HfZrN2 (P4/mmm), (110) surface, 9.1 Å film by DFT-LDA → electron work function 2.6 eV
Ti3MoSi2C6(1 0 0) surface (C2), 9.7 Å thick film by GGA-PBEsol → electron work function 4.0 eV
HfZrC2(1 1 0) surface (P4/mmm), 9.4 Å thick film by r2SCAN+SOC → electron work function 4.0 eV
In6PSb5(10-10) surface (P-3m1), 7.3 Å thick film by GGA-PBEsol → electron work function 4.1 eV